1. Co at the (21-31) twin boundary in hcp Ru, area per solute atom of 0.93 nm²: RPBE (remark: only its sign in r2SCAN was checked against measurements) free-surface minus interface segregation energy per solute atom (Rice-Wang, negative = embrittling), with the solute at its as-cleaved surface site 0.16 eV
2. Al2SiO5 glass, one Ar atom, one amorphous cell, at its Al3Si3O6 ring bottleneck, nearest atom 1.62 Å from the center in the gas-free matrix, minimum penetrant–matrix distance Ar–O 2.43 Å: r2SCAN on r2SCAN+rVV10 geometries (remark: not checked against measurements; a learned potential made the glass; bonds of the glass change) permeation barrier (highest point on the lowest-barrier path through the glass, relative to the free gas) 3.18 eV, diffusion energy barrier ΔE_diff (top of the easiest pathway through the glass, with the lowest-energy site as zero) 3.16 eV
3. wurtzite GaN in P63mc, interstitial F, charge -1: r2SCAN on-site force constant of F along the softest direction 11.9 eV/Å², on-site IFC of F (intermediate axis) 15.9 eV/Å², on-site spring constant k_max of fluorine in the direction of greatest stiffness 15.9 eV/Å²
4. amorphous mixed oxide of indium, gallium and zinc in the atomic proportions 4:1:1, In atom (bonded to 6 O at 2.06 to 2.42 Å), pristine, quenched model 3: r2SCAN (remark: such values missed their lab check, which had only other elements; a learned potential made the glass) C_Q (e²qQ/h) of ¹¹⁵In 320 MHz, EFG asymmetry parameter η 0.88
5. monoclinic ZrO2 in P2_1/c, #14, silicon substitutional on zirconium, charge -1, spin 1/2, about C1 symmetry, nucleus: O with 3 Zr at 2.08 to 2.18 Å, 2.69 Å from the atom with the most spin: HSE06 PAW-sphere p spin population of the atom 0.015 electrons
6. Si2N2O in Cmc21, vacancy of N next to interstitial H, charge +1, spin 1/2, about C1 symmetry, nucleus: N with 3 Si at 1.70 to 1.73 Å, 3.17 Å from the atom with the most spin: PBEsol on HSE06 geometries (remark: this charge is never the stable one) a_iso(¹⁴N) 15.2 MHz, ¹⁴N anisotropic hyperfine constant b (A∥ = a + 2b) 2.69 MHz, ¹⁴N nuclear quadrupole coupling constant -2.06 MHz, spin density integrated over the atom's Voronoi cell 0.055 electrons
7. decomposition of chemisorbed or physisorbed SiH3Cl to surface-bound SiH3 and Cl on Co/Si-terminated CoSi(100): optB88-vdW//rev-vdW-DF2 (remark: not checked against measurements) reaction energy with each species adsorbed separately 0.04 eV
8. gaseous ZrCl(NMe2)2, name: chlorobis(dimethylamido)zirconium: PBE0-D3(BJ)//ωB97X-D3(BJ) (remark: not checked against measurements) first vertical ionization energy 5.98 eV, AIE 5.91 eV, vertical electron affinity 0.21 eV, adiabatic electron affinity (AEA) 0.28 eV, vertical detachment energy of the anion 0.37 eV
9. monoclinic HfO2 in P2_1/c, #14, interstitial rhodium atom, spin state with total moment 1 μB for defect charge 0 and 0 μB for defect charge -1: DD-r2SCAN (remark: one charge is never the lowest (negative U)) generalized coordinate change ΔQ, charge states 0/-1 8.79 amu^½ Å, ΔR_max between charge states 0 and -1 0.75 angstrom
10. gas-phase dissociative electron attachment e⁻ + SiCl(OMe)3 → SiCl(OMe)2⁻ + OCH3: ωB97M-V//ωB97X-D3(BJ) (remark: not checked against measurements) thermodynamic energy threshold E_thr at 0 K 3.09 eV
11. vacuum-separated Hf0.5Zr0.5O2 (001) slab containing 6 cation planes and constructed from the non-centrosymmetric orthorhombic structure (space group Pca2_1), polar axis c, Hf and Zr in alternate planes, 1×2 cell, with 2 × (OH⁻ added on the positive face and H⁺ added on the negative face), doped with 2 Y for Hf and 1 O vacancy per 53 Å² cell, dopants in the outermost cation layer at the polarization's negative face: r2SCAN+rVV10 (remark: not checked against measurements) effective coordination number averaged over Y sites 5.4, average bond length around yttrium 2.246 angstrom, avg. Y partial charge (Bader) 2.23 e, nearest-neighbor Y–Y distance 3.46 angstrom, shortest Y–V_O distance 2.23 angstrom, average change in host bond vectors far from the dopant sites 0.01 angstrom
12. α-quartz SiO2 in P3221, Ir on Si's site, net spin 2 μB at charge +1 and 3 μB at charge 0, in a metastable form at charge +1: r2SCAN (remark: such values missed their lab check) lattice relaxation energy in charge state +1, starting from the relaxed structure of charge state 0 1.05 eV, electron–phonon coupling strength (Huang–Rhys factor) in charge state +1, from the geometry of charge state 0 39, accepting-mode phonon energy ħΩ for charge state +1, along the +1/0 configuration coordinate 20 meV, lattice relaxation energy in charge state 0, starting from the relaxed structure of charge state +1 1.14 eV, electron–phonon coupling strength (Huang–Rhys factor) in charge state 0, from the geometry of charge state +1 38, accepting-mode phonon energy ħΩ for charge state 0, along the +1/0 configuration coordinate 23 meV
13. amorphous InGaZnO4 of low density (5.24 g/cm³), Zn atom (bonded to 4 O; 2.81 Å from the defect) at interstitial H (charge -1; as H on metal; nearest metals Ga at 1.6 Å, Zn at 2.4 Å, Zn at 2.4 Å, Zn at 2.8 Å and In at 3.0 Å): r2SCAN (remark: not checked against measurements; a learned potential made the glass; usually not the lowest form at this charge; without the cell's charged background, about 0.2 eV higher per unit of positive charge; with the core hole its sign may differ) initial-state zinc 1s core-electron binding energy minus its mean value in the film without defects 0.01 eV, initial-state Zn 1s core-level binding energy shift relative to the same atom in the defect-free structure -0.04 eV
14. B20 PtAl in P213, r2SCAN structure: HSE06 + Boltzmann transport with a constant mean free path (remark: the same calculation in r2SCAN missed its lab check) normal Hall coefficient at 295 K (low field, negative for n-type conduction) 15.6 ×10⁻¹⁰ m³/C
15. bare (111)-oriented iridium surface, surface Ir atom (bonded to 9 Ir, and to O of the adsorbate; level with the adsorbate-free surface's top heavy atom) beside intact adsorbed H2O2, coverage = 0.98/nm2: RPBE ΔSCF on r2SCAN+rVV10 geometries (remark: at best metastable, as a reacted form is lower) Ir 4f7/2 XPS peak position on a Fermi-referenced binding-energy scale calibrated with one measured line 60.64 eV, iridium 4f7/2 core-electron binding energy shift (ΔCEBE) from the same level in the substrate -0.16 eV
16. P21/c-phase ZrO2 with 12.5% of cation sites Y, 6.25% of cation sites Ti and 3.12% of O sites vacant to compensate charge, fully relaxed Zr26Y4Ti2O62 supercell, one special quasi-random structure: LDA (remark: not checked against measurements) average high-frequency dielectric constant ε_∞ 5.19